{"formula": "oxygen vacancy with 2 incorporated hydrogen atoms near the interface of amorphous Al2O3 on amorphous In3GaZn2O8", "case": "d_int = 0.4 Å (in a-In3GaZn2O8, from interface #1)", "xc": "HISS", "remark": "one site in one model; one charge is only metastable; the glass itself may hold the carrier; the same calculation in HSE06 missed its lab check", "transition level above valence band of amorphous In3GaZn2O8 (+2/0) [eV]": 3.71}
{"formula": "an O vacancy near the interface of amorphous HfO2 on amorphous In3GaZn2O8", "case": "0.5 Å into the amorphous In3GaZn2O8 from interface 2", "xc": "hybrid DFT (HSE06)", "remark": "one site in one model; one charge is only metastable; the glass itself may hold the carrier; this method missed its lab check", "transition level above valence band of amorphous In3GaZn2O8 (+1/0) [eV]": 2.34}